DFT results

compound & symmetry & method & remark & magnetization M [μ_B/atom] \\
\hline
Pt₂Ca₆N & C2/m & DFT (r2SCAN) & - & 0.0 \\
YSc2N3 & P-3m1 & r²SCANh & - & 0.0 \\
AlPt₈ & I4/mmm & DFT (r2SCAN) & - & 0.0 \\
HgCu₂SiSe₄ & I4̄2m & r²SCAN+rVV10 & - & 0.0 \\
CaB2C6 & Fmm2 & hybrid DFT (HSE06) & - & 0.0 \\
In₂BaP₂ & P2₁/m & r²SCAN+rVV10 & - & 0.0 \\
BeTaB & P6₃/mmc & DFT (r2SCAN) & - & 0.0 \\
CdBaSiSe₄ & Ama2 & hybrid DFT (HSE06) & - & 0.0 \\
TlAsO₂ & Pbcm & r²SCAN+rVV10 & - & 0.0 \\
PtLiK₃O₄ & C2/c & hybrid DFT (HSE06) & the magnetic order is undecided & 0.0 \\
InNaK₂As₂ & Ibam & r²SCAN+rVV10 & - & 0.0 \\
Zn₅Ba & Cmcm & r²SCAN+rVV10 & - & 0.0 \\
CdK₄As₂ & R3̄m & HSE06+D3 & - & 0.0 \\
Nb₄O₅ & Cmmm & r²SCAN+rVV10 & - & 0.0 \\
monoclinic double perovskite TaDySr₂O₆ & - & hybrid DFT (HSE06) & 4f moments left out & 0.0 \\
anti-CdI2-type dititanium monoxide & - & DFT (r2SCAN) & - & 0.0 \\
Pd5TlSi & P4/mmm & DFT (r2SCAN) & - & 0.0 \\
scheelite-type lead molybdenum oxide & - & r²SCAN+rVV10 & - & 0.0 \\
Mo₂LaSbO₉ & C2/c & hybrid DFT (HSE06) & - & 0.0 \\
CsNdS2 & P63/mmc & DFT (r2SCAN) & 4f moments left out & 0.0 \\
Ta₄InBi₃O₁₆ & P2 & r²SCANh & - & 0.0 \\
ZrB & R-3m & r²SCAN+D4 & - & 0.0 \\
Ta₂Zn₂O₇ & Fd3̄m & DFT (r2SCAN) & - & 0.0 \\
Pd₅Li₃ & Cmmm & DFT (r2SCAN) & - & 0.0 \\
Cs2SnP2 & Ibam & DFT (r2SCAN) & - & 0.0 \\
Sr₆ScCrB₆O₁₈ & R3̄ & hybrid DFT (HSE06) & the magnetic order is undecided & 0.1 \\
WCaSrBaO₆ & Pc & DFT (r2SCAN) & - & 0.0 \\
Nb₁₀Ge₇ & P3̄1m & DFT (r2SCAN) & - & 0.0 \\
PdCu₈Sr₇O₁₆ & C2/m & r²SCAN+U & the magnetic order is undecided & 0.1 \\
yttrium gallium garnet (YGG) & - & hybrid DFT (HSE06) & - & 0.0 \\
Hf₃O & R3̄c & DFT (r2SCAN) & - & 0.0 \\
GaBiS₃ & Ama2 & HSE06+D3 & - & 0.0 \\